First-principles data

| Compound | Symmetry | System | Theory | Remark | Result |
|---|---|---|---|---|---|
| Y-O bond-breaking step in wet etching of Y2O3 (modeled by the Y(OH)2(H2O)-OY(OH)2(H2O) cluster) by liquid water | - | hydrolytic cleavage in neat water with 3 additional explicit waters | PBE0-D3(BJ)/SMD//B3LYP-D4 | this method missed its lab check; includes the metal's uptake of water; the metal may hold too few waters; forms with a further bridge, which can be much lower, were left out | ΔG of the reactant complex vs. separated reactants (25 °C) -58.1 kJ mol⁻¹; relative Gibbs free energy of the Y–O cleavage TS at 25 °C (separated reactants = 0) -23.1 kJ mol⁻¹; relative Gibbs energy of the post-reaction complex (25 °C, separated reactants as zero) -32.8 kJ mol⁻¹ |
| stibnite Sb2S3 | Pnma | interstitial Ti, in the growth that favours it most, with chemical potentials relative to the elements of -3.5 eV for Ti | r2SCAN+rVV10 with HSE06 band edges | a lower state may be missing; not checked against measurements | defect formation energy at the valence band maximum (q = +4) -2.02 eV; defect formation energy at the valence band maximum (q = +3) -1.03 eV; defect formation energy at the valence band maximum (q = +2) 0.32 eV; defect formation energy at the valence band maximum (q = +1) 1.28 eV; defect formation energy at the valence band maximum (q = -1) 3.97 eV; defect formation energy at the valence band maximum (q = -4) 8.77 eV |